Calculated properties

With r²SCAN, we obtain for ScRuCo₂C [P4/mmm] an electronic density of states near the Fermi level (within about 0.4 eV) of 0.411 states/eV per atom, a spin polarization near the Fermi level of -15.64 %, a VRH shear modulus G of 104.1 GPa, a Young's modulus E in the Hill approximation of 266.5 GPa, a C11 of 308.6 GPa and a C12 of 156.4 GPa. With r²SCAN, we obtain for K substituting for Ba in BaTa4O6 [P4/mmm] (1 in 4) an electronic density of states near the Fermi level (within about 0.4 eV) of 0.182 states/eV per atom. With HISS, we obtain for a neutral Ga vacancy defect in CaRh₃Ga₂ [P6/mmm] (supercell of 36 atoms) an electronic density of states near the Fermi level (within about 0.4 eV) of 0.389 states/eV per atom. Calculations on AgRhF5 [C2/c] with optPBE-vdW yield an electronic density of states near the Fermi level (within about 0.4 eV) of 0.692 states/eV per atom, a spin polarization near the Fermi level of -33.76 % and a maximum site-projected spin moment of 0.456 μ_B.